First-principles data

GeSi3C4 [Pmm2] / r2SCAN+rVV10 / lattice constant a: 2.602 Å / lattice constant b: 2.853 Å / lattice constant c: 12.23 Å / density: 3.749 g/cm³ / mean distance to the nearest neighbour: 1.868 Å / shortest distance from C to its first shell of neighbours: 1.559 Å